DFT results

With PET-MAD-S 1.6 (machine-learned potential), we obtain for SnAuPd2Cu4 (space group Amm2) a bulk modulus B of 131 GPa.

With hybrid DFT (HSE06), we obtain for a Bi-on-Sb substitution in SnCs2Sb2 (space group C2/c) (1 out of 12) a unit-cell parameter a of 11.11 angstrom, a cell parameter along the b axis of 15.66 angstrom, a unit cell dimension c of 7.550 angstrom, a mean dopant–neighbour distance over the 2 closest atoms of 2.917 angstrom and an atomic volume change ΔΩ/Ω0 of 0.484 %.

Calculations on a (001) film of BaSnBi2 (about 9 Å thick (on the ordered crystal's own axes), with Sb for the outermost Bi) with PBEsol+D3(BJ) yield a near-Fermi-level density of states (DOS, window half-width ≈ 0.2 eV) of 0.630 states/eV per atom.

With N12-SX, we obtain for a thin (110)-oriented layer of IrYCa (approximately 7 Å thick, with Mg on the outermost Ca sites) a computed Eg of 0.00 eV.

Calculations on Ga4Ge4TeS3 (space group Pm) with TASK yield a reciprocal of the direction-averaged inverse hole effective mass of 0.214 m₀.

With DFT (r2SCAN), we obtain for the (100) surface of Pd5In2Ge (space group Pbam) (14.0 Å film) a near-Fermi-level density of states (DOS, window half-width ≈ 0.2 eV) of 0.361 states/eV per atom.

With DFT (r2SCAN), we obtain for a Fe-on-Ga substitution (site 2 of 2) in GaInBAs3 (space group P1) (1 out of 4) (remark: doubtful: the moment doesn't fit the electron count, so bands are partly filled on this k-mesh) a total spin moment ms of the cell of 3.222 μB and a maximum local spin moment of 2.948 μB.

Calculations on the (010) surface of LaYPd2In4 (space group Amm2) (11.4 Å film) with DFT (PBEsol) yield a γ_surf of 1.16 J/m².

Calculations on the (001) surface of scheelite-type BaWO4 (space group I41/a) (9.4 Å film) with HSE06@PBE yield an electron affinity (EA) of 1.80 eV.

With DFT (r2SCAN), we obtain for a Ca-on-Ru substitution in orthorhombic RuB2 (1 out of 8) a substitutional energy of 4.58 eV.

Calculations on the (100) facet of MgCaSb (space group I4/mmm) (t_film = 8.8 Å) with hybrid DFT (HSE06) (remark: doubtful: the gap is so narrow that the bands may be crossed or inverted) yield a computed Eg of 0.08 eV.

Calculations on the (10-10) facet of Ga2Rh2Ge (space group P-3m1) (t_film = 14.3 Å) with r²SCAN+D3(BJ)-ATM yield a γ_surf of 1.72 J/m².

With DFT (PBEsol), we obtain for a neutral Zn interstitial in MgCdZn2Se4 (space group P3m1) (32-atom cell, from the pure elements) a formation enthalpy of 1.90 eV.

Calculations on the (11-20) surface of CuGePS (space group R3m) (9.3 Å film) with hybrid DFT (HSE06) yield an ionization energy of 5.58 eV.

With optPBE-vdW, we obtain for a neutral vacant Al site in Al3RuTi2 (space group P63/mmc) (36-atom simulation cell, with respect to the elemental phases) (remark: doubtful: it includes the strain energy of another functional's geometry) a formation enthalpy of 1.97 eV.

Calculations on Sc4Al4SO11 (space group P1) (far pair) with r²SCAN+D3(BJ) (remark: doubtful: the cell isn't fully relaxed) yield an E_int of the pair (< 0 for attraction) of -0.544 eV.